Simulation summary

Q: What does HSE06 hybrid DFT give for Cs2Fe(SO4)2·2H2O (P-1)?
A: The magnitude of the largest Fe magnetic moment within atomic spheres is 3.50 μ_B.

Task: estimate the r²SCAN shifted to the HSE06 gap result for Ag$_2$UO$_2$F$_4$ (C2/m, No. 12).
Answer: energy at which direct absorption first reaches 1 per micrometre 3.74 eV, calculated absorption threshold measured from the band-gap energy 0.12 eV, energy at which direct absorption first reaches 10 per micrometre 3.92 eV, α$_{dir}$(589 nm) 0.00 per μm and ideal PCE at 0.5 μm absorber thickness (direct transitions only) 0.4 %